DFT results

Formula; Symmetry; System; Functional; Remark; ¹⁷⁷Hf isotropic hyperfine parameter a_iso [MHz]; ¹⁷⁷Hf anisotropic hyperfine parameter b (A∥ = a + 2b) [MHz]
hafnium oxide; No. 29; magnesium–tantalum complex (MgHf–TaHf), charge 0, spin 1/2, about C1 symmetry, nucleus: Hf with 7 O at 2.02 to 2.26 Å, 2.24 Å from the atom with the most spin; HSE06; "this charge is never the stable one; the electron may be partly the host's own; the isotropic part lacks core polarization"; -15.8; 0.33
zircon-type hafnium silicate; -; lanthanum–phosphorus complex (LaHf–PSi), charge -1, spin 1/2, about C1 symmetry, nucleus: Hf with 8 O at 2.11 to 2.27 Å, 3.68 Å from the atom with the most spin; PBEsol on HSE06 geometries; "this charge is never the stable one; the isotropic part lacks core polarization"; 8.18; 0.71
HfZrO4; Pc; Sc on Hf's site, polar orthorhombic phase, Hf and Zr in alternate (001) planes, charge 0, spin 1/2, about C1 symmetry, nucleus: Hf with 7 O at 2.03 to 2.25 Å, 2.25 Å from the atom with the most spin; r²SCAN on HSE06 geometries; "a lower, rearranged state exists; the isotropic part lacks core polarization"; -14.9; -0.60
θ-alumina; No. 12; hafnium–magnesium complex (HfAl–MgAl), charge +1, spin 1/2, on the Al site with 6 O at a mean 1.93 Å and the Al site with 6 O at a mean 1.93 Å, about C1 symmetry, nucleus: Hf with 6 O at 1.96 to 2.16 Å, part of the defect, 4.69 Å from the atom with the most spin; PBEsol on HSE06 geometries; "HSE06, which gave the structure, may spread the hole too far; the isotropic part lacks core polarization"; -0.34; 0.03